r2SCAN on r2SCAN+rVV10 geometries run on fluorinated m-HfO2(-111) slab with 18.3 F atoms per nm² of surface, surface Hf atom (bonded to 3 O and 4 F, and to F of the adsorbate; 2.1 Å below the adsorbate-free surface's top heavy atom) beside intact adsorbed HF, surface coverage 0.76 nm⁻² (remark: the surface is metastable, as it has a lower form; a bond of the surface opens) finished: ground-state QTAIM charge of Hf = 2.74 e, QTAIM charge of Hf in the presence of the core hole, including the hole's charge = 2.93 e